With transition-state theory on rev-vdW-DF2//r2SCAN+rVV10, we obtain for the reaction C6H4N3* + H2 → benzotriazole + H* at a full inhibitor layer of benzotriazole (bound by benzotriazole → C6H4N3* + ½ H2; 5.0 per nm²) on bare TiN(100) slab (1.78 nm² cell, gas at 10 Pa) (remark: r2SCAN+rVV10 missed its lab check on layers' densities and losses) a Arrhenius activation energy of the reaction from the adsorbed state (250 °C) of 0.44 eV, a log10 of the rate constant of the reaction from the adsorbed state in s⁻¹ (250 °C) of 7.9, a log10 of the reverse rate constant in s⁻¹ (250 °C) of 9.6, a Arrhenius activation energy of desorption of the gaseous product (250 °C) of 1.60 eV, a log10 of the rate constant of desorption of the gaseous product in s⁻¹ (250 °C) of 3.7 and a log10 of the reaction probability per collision (250 °C) of -12.7.
Calculations on the reaction Ru(EtCp)2 → C14H17Ru* + H* (by C-H scission, and then H2O leaves to the gas; Ru(EtCp)2 = bis(ethylcyclopentadienyl)ruthenium) at a full inhibitor layer of 3-hexyne (bound by hexyne + H* → C6H11*; 2.7 per nm²), less one molecule per cell, on Mo native oxide, modeled as a-MoO3 with 4.1 OH/nm² (1.46 nm² cell, gas at 10 Pa) with transition-state theory on rev-vdW-DF2//r2SCAN+rVV10 (remark: not checked against measurements; from a constrained structure, not a true saddle; its electronic state is in doubt; one patch of a glass that a learned potential made; with estimated vibrations) yield a Arrhenius activation energy of the reaction from the adsorbed state (250 °C) of 1.30 eV, a log10 of the rate constant of the reaction from the adsorbed state in s⁻¹ (250 °C) of 1.1, a log10 of the reverse rate constant in s⁻¹ (250 °C) of 5.4 and a log10 of the reaction probability per collision (250 °C) of -11.3.
With transition-state theory on rev-vdW-DF2//r2SCAN+rVV10, we obtain for the reaction Ru(dmbd)(CO)3 → Ru(dmbd)(CO)2* + CO (Ru(dmbd)(CO)3 = tricarbonyl(2,3-dimethylbutadiene)ruthenium) on hydroxylated wurtzite ZnO(0001), with 5.6 bridging OH per nm² (1.08 nm² cell, gas at 10 Pa) (remark: this method missed its lab check on sticking probabilities; a lower, reacted state exists; the polar slab has an unscreened field) a Arrhenius activation energy of the reaction from the adsorbed state (250 °C) of 1.32 eV, a log10 of the rate constant of the reaction from the adsorbed state in s⁻¹ (250 °C) of -0.5, a log10 of the reverse rate constant in s⁻¹ (250 °C) of 8.3 and a log10 of the reaction probability per collision (250 °C) of -13.6.
Calculations on the reaction MoO2Cl2 → MoOCl2* + O* at a full inhibitor layer of octylphosphonic acid (bound by OctPO3H2 → PC8H18O3* + ½ H2; 5.9 per nm²) on clean Mo(110) surface (1.54 nm² cell, gas at 10 Pa) with transition-state theory on r2SCAN+rVV10 (remark: not checked against measurements; a structure isn't fully relaxed; from a constrained structure, not a true saddle; the inhibitors move aside, over an unknown barrier; with estimated vibrations) yield a Arrhenius activation energy of the reaction from the adsorbed state (400 °C) of 3.96 eV, a log10 of the prefactor of the reaction from the adsorbed state in s⁻¹ (400 °C) of 11.5, a log10 of the rate constant of the reaction from the adsorbed state in s⁻¹ (400 °C) of -18.2 and a log10 of the reaction probability per collision (400 °C) of -31.2.
With transition-state theory on optB88-vdW//r2SCAN+rVV10, we obtain for the reaction Ru(C6H6)(chd) → C12H13Ru* + H* (by C-H scission; Ru(C6H6)(chd) = (benzene)(1,3-cyclohexadiene)ruthenium) on bare C54 TiSi2(001) surface (1.57 nm² cell, gas at 10 Pa) (remark: r2SCAN+rVV10 missed its lab check on sticking probabilities; a higher saddle may lie on the way; the adsorbed molecule has a nearly broken bond; the slab has a lower form) a Arrhenius activation energy of the reaction from the adsorbed state (250 °C) of 0.53 eV and a log10 of the rate constant of the reaction from the adsorbed state in s⁻¹ (250 °C) of 9.0.
With transition-state theory on HSE06-D3(BJ)//r2SCAN+rVV10, we obtain for the reaction MoH(C5H5)2* + H2 → MoH2(C5H5)2* + H* (with that H on an atom that held the fragment, and then MoC10H12 leaves to the gas) on amorphous TiO2 with 4.1 OH per nm², carrying the product of O-H* + MoCp2H2 → O-MoH(C5H5)2* + H2 (1.46 nm² cell, gas at 10 Pa) (remark: not checked against measurements; an approximate top, which may be no true saddle; one patch of a glass that a learned potential made; with estimated vibrations) a Arrhenius activation energy of the reaction from the adsorbed state (250 °C) of 0.66 eV, a log10 of the rate constant of the reaction from the adsorbed state in s⁻¹ (250 °C) of 4.9, a log10 of the reverse rate constant in s⁻¹ (250 °C) of 0.2 and a log10 of the reaction probability per collision (250 °C) of -7.2.
With transition-state theory on ωB97M-V//r2SCAN+rVV10, we obtain for the reaction Co(C5H5)* + H2 → CoH* + CpH on methylated amorphous SiO2 (a model of SiOCH), with 2.8 Si-CH3 and 1.4 OH per nm², carrying the product of O-H* + CoCp2 → O-Co(C5H5)* + CpH (1.45 nm² cell, gas at 10 Pa) (remark: not checked against measurements; a spin crossing wasn't calculated; one patch of a glass that a learned potential made; the precursor's own reaction is doubtful; the slab may have a lower form) a Arrhenius activation energy of the reaction from the adsorbed state (250 °C) of 0.96 eV, a log10 of the rate constant of the reaction from the adsorbed state in s⁻¹ (250 °C) of 2.8, a log10 of the reverse rate constant in s⁻¹ (250 °C) of 10.1 and a log10 of the forward rate per site in s⁻¹, ignoring the reverse reaction (250 °C) of -10.9.
With transition-state theory on ωB97M-V//r2SCAN+rVV10, we obtain for the reaction O-H* + HfCl4 → O-HfCl3* + HCl at a full inhibitor layer of butanethiol (bound by BuSH + OH* → C4H9S* + H2O; 5.8 per nm²), less one molecule per cell, on hexagonal-phase La2O3(0001) hydroxylated to 10.0 OH groups/nm² (1.20 nm² cell, gas at 10 Pa) (remark: not checked against measurements; from a constrained structure, not a true saddle; the slab has a lower form; the surface has many forms, and lower ones may exist; the true top may be higher; with estimated vibrations) a Arrhenius activation energy of the reaction from the adsorbed state (250 °C) of 0.55 eV, a log10 of the rate constant of the reaction from the adsorbed state in s⁻¹ (250 °C) of 6.9 and a log10 of the reaction probability per collision (250 °C) of -4.3.
With transition-state theory on ωB97M-V//r2SCAN+rVV10, we obtain for the reaction [C4H9S]* + Hf(NMe2)4 → NMe2* + [C4H9S]Hf(NMe2)3 (Hf(NMe2)4 = tetrakis(dimethylamido)hafnium) at a full inhibitor layer of butanethiol (bound by BuSH + NH2* → C4H9S* + NH3; 3.4 per nm²) on Si(100)-(2×1), with one NH2 and one H on each dimer, and every NH2 on the same side of the row (1.18 nm² cell, gas at 10 Pa) (remark: not checked against measurements; with estimated vibrations) a Arrhenius activation energy of the reaction from the adsorbed state (250 °C) of 2.06 eV, a log10 of the rate constant of the reaction from the adsorbed state in s⁻¹ (250 °C) of -10.0, a log10 of the reverse rate constant in s⁻¹ (250 °C) of -10.1, a log10 of the rate constant of desorption of the gaseous product in s⁻¹ (250 °C) of 12.0 and a log10 of the reaction probability per collision (250 °C) of -23.0.
With transition-state theory on ωB97M-V//r2SCAN+rVV10, we obtain for the reaction [C2H2N3]* + HfCl4 → Cl* + [C2H2N3]HfCl3* at a full inhibitor layer of 1,2,4-triazole (bound by triazole + OH* → C2H2N3* + H2O; 4.2 per nm²) on amorphous HfO2 with 6.7 OH per nm² (1.19 nm² cell, gas at 10 Pa) (remark: not checked against measurements; from a constrained structure, not a true saddle; one patch of a glass that a learned potential made; with estimated vibrations) a Arrhenius activation energy of the reaction from the adsorbed state (250 °C) of 0.47 eV, a log10 of the rate constant of the reaction from the adsorbed state in s⁻¹ (250 °C) of 8.6, a log10 of the reverse rate constant in s⁻¹ (250 °C) of 8.6 and a log10 of the forward rate per site in s⁻¹, ignoring the reverse reaction (250 °C) of 4.1.
With transition-state theory on optB88-vdW//r2SCAN+rVV10, we obtain for the reaction [C4H9S]* + Hf(NMe2)4 → NMe2* + [C4H9S]Hf(NMe2)3* (Hf(NMe2)4 = tetrakis(dimethylamido)hafnium) at a full inhibitor layer of butanethiol (bound by BuSH → C4H9S* + ½ H2; 5.9 per nm²) on bare Cu(100) (1.01 nm² cell, gas at 10 Pa) (remark: not checked against measurements; a higher saddle may lie on the way; a surface atom is drawn up, over an unknown barrier; an inhibitor lifts off the surface, over an unknown barrier; from a constrained structure, not a true saddle; includes a rearrangement of the surface; the top may be a constrained point on the way into the layer; with estimated vibrations) a Arrhenius activation energy of the reaction from the adsorbed state (250 °C) of 2.37 eV, a log10 of the rate constant of the reaction from the adsorbed state in s⁻¹ (250 °C) of -13.0 and a log10 of the forward rate per site in s⁻¹, ignoring the reverse reaction (250 °C) of -20.1.
Calculations on the reaction Co(C5H5)* + H2 → CoH(C5H5)* + H* (with that H on an atom that held the fragment) on Cu2O(100) with 5.6 bridging OH per nm² (a model of copper's native oxide), carrying the product of O-H* + CoCp2 → O-Co(C5H5)* + CpH (1.43 nm² cell, gas at 10 Pa) with transition-state theory on optB88-vdW//r2SCAN+rVV10 (remark: not checked against measurements; a bond of the adsorbed molecule is much longer than in the gas; a spin crossing wasn't calculated; the precursor's own reaction is doubtful) yield a Arrhenius activation energy of the reaction from the adsorbed state (250 °C) of 0.68 eV, a log10 of the rate constant of the reaction from the adsorbed state in s⁻¹ (250 °C) of 6.4 and a log10 of the forward rate per site in s⁻¹, ignoring the reverse reaction (250 °C) of -2.7.
Calculations on the reaction Ru(acac)2(CO)2 → RuC12H14O6* (in which the surface's O-H bond parts; Ru(acac)2(CO)2 = bis(acetylacetonato)dicarbonylruthenium) on OH-covered wurtzite CoO(0001) (5.7 bridging OH/nm²) as a model for the native oxide on Co (1.40 nm² cell, gas at 10 Pa) with transition-state theory on optB88-vdW//r2SCAN+rVV10 (remark: r2SCAN+rVV10 missed its lab check on sticking probabilities; a lower, reacted state exists; this method nearly closes the oxide's gap) yield a Arrhenius activation energy of the reaction from the adsorbed state (250 °C) of 0.82 eV, a log10 of the rate constant of the reaction from the adsorbed state in s⁻¹ (250 °C) of 4.0, a log10 of the reverse rate constant in s⁻¹ (250 °C) of 1.9 and a log10 of the forward rate per site in s⁻¹, ignoring the reverse reaction (250 °C) of -1.0.
With transition-state theory on optB88-vdW//r2SCAN+rVV10, we obtain for the reaction Ru(chd)(CO)3 → C9H7O3Ru* + H* (by C-H scission; Ru(chd)(CO)3 = tricarbonyl(1,3-cyclohexadiene)ruthenium) on bare Co(0001) (0.84 nm² cell, gas at 10 Pa) (remark: r2SCAN+rVV10 missed its lab check on sticking probabilities; a higher saddle may lie on the way; a lower path may exist; with estimated vibrations) a Arrhenius activation energy of the reaction from the adsorbed state (250 °C) of 0.41 eV, a log10 of the rate constant of the reaction from the adsorbed state in s⁻¹ (250 °C) of 10.3, a log10 of the reverse rate constant in s⁻¹ (250 °C) of 9.8 and a log10 of the reaction probability per collision (250 °C) of 0.0.
With transition-state theory on rev-vdW-DF2//r2SCAN+rVV10, we obtain for the reaction RuCpEt(CO)2 → RuC7H5O2* + C2H5* (RuCpEt(CO)2 = dicarbonyl(cyclopentadienyl)(ethyl)ruthenium) on disordered RuO2 layer on Ru(0001), with 3.8 OH per nm² (a model of ruthenium's native oxide) (1.57 nm² cell, gas at 10 Pa) (remark: this method missed its lab check on sticking probabilities; its electronic state is in doubt; one patch of a glass that a learned potential made) a Arrhenius activation energy of the reaction from the adsorbed state (250 °C) of 1.26 eV, a log10 of the rate constant of the reaction from the adsorbed state in s⁻¹ (250 °C) of 2.3, a log10 of the reverse rate constant in s⁻¹ (250 °C) of -3.6 and a log10 of the reaction probability per collision (250 °C) of -9.0.
With transition-state theory on HSE06-D3(BJ)//r2SCAN+rVV10, we obtain for the reaction O-H* + HfCp2Cl2 → O-Hf(C5H5)Cl2* + CpH (HfCp2Cl2 = dichlorobis(cyclopentadienyl)hafnium) on hydroxylated monoclinic ZrO2(-111) facet bearing 4.5 bridging OH groups per square nanometer (1.33 nm² cell, gas at 10 Pa) (remark: r2SCAN+rVV10 missed its lab check on sticking probabilities; a higher saddle may lie on the way; a lower path may exist; includes a rearrangement of the surface; other bonds change too) a Arrhenius activation energy of the reaction from the adsorbed state (250 °C) of 0.97 eV and a log10 of the rate constant of the reaction from the adsorbed state in s⁻¹ (250 °C) of 4.3.
Calculations on the reaction ZrCp(NMe2)3 → C11H22N3Zr* + H* (by C-H scission; ZrCp(NMe2)3 = (cyclopentadienyl)tris(dimethylamido)zirconium) at a full inhibitor layer of (dimethylamino)trimethylsilane (bound by SiMe3(NMe2) → SiC5H14N* + ½ H2; 2.0 per nm²), less one molecule per cell, on clean W(110) surface (1.48 nm² cell, gas at 10 Pa) with transition-state theory on optB88-vdW//r2SCAN+rVV10 (remark: not checked against measurements; an unconfirmed saddle; with estimated vibrations) yield a Arrhenius activation energy of the reaction from the adsorbed state (250 °C) of 0.45 eV, a log10 of the rate constant of the reaction from the adsorbed state in s⁻¹ (250 °C) of 8.7, a log10 of the reverse rate constant in s⁻¹ (250 °C) of 6.0 and a log10 of the reaction probability per collision (250 °C) of 0.0.
Calculations on the reaction Hf(NMe2)4 → C8H23HfN4* + H* (by C-H scission; Hf(NMe2)4 = tetrakis(dimethylamido)hafnium) at a full inhibitor layer of 1,3-diisopropylimidazol-2-ylidene (bound by IiPr → C9H15N2* + ½ H2; 1.9 per nm²), less one molecule per cell, on clean Ru(0001) surface (1.57 nm² cell, gas at 10 Pa) with transition-state theory on rev-vdW-DF2//r2SCAN+rVV10 (remark: not checked against measurements; from a constrained structure, not a true saddle; the top may be a constrained point on the way into the layer; with estimated vibrations) yield a Arrhenius activation energy of the reaction from the adsorbed state (250 °C) of 0.26 eV, a log10 of the rate constant of the reaction from the adsorbed state in s⁻¹ (250 °C) of 6.5, a log10 of the reverse rate constant in s⁻¹ (250 °C) of 3.2 and a log10 of the reaction probability per collision (250 °C) of -4.4.
With transition-state theory on optB88-vdW//r2SCAN+rVV10, we obtain for the reaction [C4H9S]* + Hf(NMe2)4 → NMe2* + [C4H9S]Hf(NMe2)3 (Hf(NMe2)4 = tetrakis(dimethylamido)hafnium) at a full inhibitor layer of butanethiol (bound by BuSH → C4H9S* + H*; 2.5 per nm²), less one molecule per cell, on bare TiC(100) slab (1.21 nm² cell, gas at 10 Pa) (remark: not checked against measurements; crowded by its periodic images; from a constrained structure, not a true saddle; with estimated vibrations) a Arrhenius activation energy of the reaction from the adsorbed state (250 °C) of 1.46 eV and a log10 of the rate constant of the reaction from the adsorbed state in s⁻¹ (250 °C) of -1.0.
Calculations on the reaction O-H* + HfCl4 → O-HfCl3* + HCl at a full inhibitor layer of 3-hexyne (bound by hexyne + H* → C6H11*; 2.7 per nm²), less one molecule per cell, on amorphous WO3 with 4.1 OH/nm² (model of the native oxide on W) (1.46 nm² cell, gas at 10 Pa) with transition-state theory on HSE06-D3(BJ)//r2SCAN+rVV10 (remark: not checked against measurements; one patch of a glass that a learned potential made; with estimated vibrations) yield a Arrhenius activation energy of the reaction from the adsorbed state (250 °C) of 0.59 eV, a log10 of the rate constant of the reaction from the adsorbed state in s⁻¹ (250 °C) of 7.4 and a log10 of the reaction probability per collision (250 °C) of -1.1.
Calculations on the reaction BuSH → SBu* + H* (by S-H scission, on the surface's metal atoms; BuSH = butanethiol) on bare cubic TaN(100), distorted (1.54 nm² cell, gas at 10 Pa) with transition-state theory on r2SCAN+rVV10 (remark: this method missed its lab check on sticking probabilities; a structure isn't fully relaxed; the ideal slab's distortion is peculiar to this cell) yield a Arrhenius activation energy of the reaction from the adsorbed state (250 °C) of 0.08 eV, a log10 of the prefactor of the reaction from the adsorbed state in s⁻¹ (250 °C) of 13.0, a log10 of the rate constant of the reaction from the adsorbed state in s⁻¹ (250 °C) of 12.2 and a log10 of the reaction probability per collision (250 °C) of 0.0.
Calculations on the reaction [C2H3O2]* + MoCp2H2 → H* + [C2H3O2]MoH(C5H5)2 (MoCp2H2 = bis(cyclopentadienyl)dihydridomolybdenum) at a full inhibitor layer of acetic acid (bound by AcOH + NH2* → C2H3O2* + NH3; 4.3 per nm²), less one molecule per cell, on amorphous Si3N4 surface with 4.3 NH2 nm⁻² and 4.3 NH nm⁻² (1.16 nm² cell, gas at 10 Pa) with transition-state theory on r2SCAN+rVV10 (remark: not checked against measurements; a higher saddle may lie on the way; an unconfirmed saddle; its edge-sharing tetrahedra may be unusually reactive; one patch of a glass that a learned potential made; the slab has a lower form; with estimated vibrations) yield a Arrhenius activation energy of the reaction from the adsorbed state (250 °C) of 3.10 eV, a log10 of the prefactor of the reaction from the adsorbed state in s⁻¹ (250 °C) of 11.5, a log10 of the rate constant of the reaction from the adsorbed state in s⁻¹ (250 °C) of -18.3, a log10 of the reverse rate constant in s⁻¹ (250 °C) of -5.2 and a log10 of the reaction probability per collision (250 °C) of -28.0.
With transition-state theory on rev-vdW-DF2//r2SCAN+rVV10, we obtain for the reaction Ru(dmbd)(CO)3 → Ru(dmbd)(CO)2* + CO (Ru(dmbd)(CO)3 = tricarbonyl(2,3-dimethylbutadiene)ruthenium) on bare amorphous Al2O3 surface (1.11 nm² cell, gas at 10 Pa) (remark: this method missed its lab check on sticking probabilities; one patch of a glass that a learned potential made) a Arrhenius activation energy of the reaction from the adsorbed state (250 °C) of 1.10 eV, a log10 of the rate constant of the reaction from the adsorbed state in s⁻¹ (250 °C) of 2.9, a log10 of the reverse rate constant in s⁻¹ (250 °C) of 10.9 and a log10 of the reaction probability per collision (250 °C) of -7.3.
With transition-state theory on rev-vdW-DF2//r2SCAN+rVV10, we obtain for the reaction MoCl5 → MoCl4* + Cl* at a full inhibitor layer of aniline (bound by aniline → aniline*; 1.3 per nm²), less one molecule per cell, on clean Ir(111) surface (1.59 nm² cell, gas at 10 Pa) (remark: not checked against measurements; with estimated vibrations) a Arrhenius activation energy of the reaction from the adsorbed state (400 °C) of 0.39 eV, a log10 of the rate constant of the reaction from the adsorbed state in s⁻¹ (400 °C) of 10.3, a log10 of the reverse rate constant in s⁻¹ (400 °C) of 10.3 and a log10 of the forward rate per site in s⁻¹, ignoring the reverse reaction (400 °C) of 4.1.
With transition-state theory on ωB97M-V//r2SCAN+rVV10, we obtain for the reaction Ge-H* + B2H6 → Ge-B2H5* + H2 on Ge(100) (2×1) reconstructed surface with every dimer atom capped by one H (1.28 nm² cell, gas at 10 Pa) (remark: r2SCAN+rVV10 missed its lab check on sticking probabilities; a higher saddle may lie on the way; other bonds change too; the saddle may be that of another motion) a Arrhenius activation energy of the reaction from the adsorbed state (250 °C) of 1.44 eV, a log10 of the rate constant of the reaction from the adsorbed state in s⁻¹ (250 °C) of -2.2, a log10 of the reverse rate constant in s⁻¹ (250 °C) of -2.8 and a log10 of the reaction probability per collision (250 °C) of -15.0.